{"formula": "Al4At4SeTe3", "sg": "P1", "case": "under 2 GPa pressure", "xc": "HSE06+D3", "calculated smallest direct gap [eV]": 1.857}
{"formula": "PdTi", "sg": "P4/nmm", "xc": "PBEsol", "minimum optical phonon frequency ω_min at the Γ point (imaginary modes negative) [cm-1]": 127.2}
{"formula": "Fe6Ga2InTi3", "sg": "Immm", "xc": "r2SCAN", "remark": "doubtful", "DOS near E_F (about ±0.4 eV) [states/eV per atom]": 0.798, "DOS spin polarization near E_F [%]": -36.86, "highest zone-center phonon frequency of the computed cell [cm-1]": 308.9, "max. atomic spin moment m_s [μ_B]": 2.608, "mixing energy relative to TiFe2In and TiFe2Ga in the Fm-3m structure [meV atom⁻¹]": -13.91}
{"formula": "Co2Fe7", "sg": "P-31m", "xc": "LDA", "DOS near E_F (about ±0.2 eV) [states/eV per atom]": 1.607}
{"formula": "F4N2Ta", "sg": "P-1", "xc": "rVV10", "remark": "without LO-TO splitting", "highest-frequency Γ mode without LO–TO splitting [cm-1]": 2314}
{"formula": "Ca2Se3Sr", "sg": "P-3m1", "xc": "LDA", "V/N [A^3/atom]": 26}
{"formula": "Cu2S3SeSnZn", "sg": "P1", "case": "ε_[010] = -1%, uniaxial", "xc": "evGW@r²SCAN", "calculated bandgap energy [eV]": 0.6}
{"formula": "GeMoSi3V", "sg": "Cm", "case": "+1.5% isotropic strain within the (100) plane", "xc": "PBEsol+DMFT", "maximum long-time d-shell magnetic moment in the paramagnetic phase [μ_B]": 0.228, "largest instantaneous d-shell magnetic moment [μ_B]": 1.849, "m*/m_band": 1.198}